double perovskite caesium silver antimony bromide
functional: DFT-HSE06
volume: 36 Å³/atom